Simulation summary

Hf5C2N3 (space group R-3m), (100) surface, 11.2 Å thick layer
functional: GGA-PBE
density of states within about 0.2 eV of the Fermi level: 0.316 states/eV per atom

cubic Cs2ZrI6, (111) surface, 6.7 Å thick layer
functional: TPSS
calculated band gap: 2.1 eV